r²SCAN predicts that cleavage on the (111) plane of GaAs in F-43m (cut between atomic planes 2.46 Å apart, with Ga outermost on one side and As on the other) (remark: on a k-mesh that may miss the band edges) has a calculated band gap at a rigid opening of 0.15 Å of 0.83 eV, a calculated band gap at a rigid opening of 0.3 Å of 0.70 eV, a calculated band gap at a rigid opening of 0.45 Å of 0.55 eV, a calculated band gap at a rigid opening of 0.6 Å of 0.38 eV, a calculated band gap at a rigid opening of 0.8 Å of 0.18 eV and a calculated band gap at a rigid opening of 1.05 Å of 0.00 eV. PW6B95-D3(BJ)//ωB97X-D3(BJ) predicts that gaseous Mo(CH3S)Cl3 (remark: the singlet is spin-contaminated, so the true gap may be twice this) has a singlet–triplet gap (ES − ET) of 22.4 kJ/mol.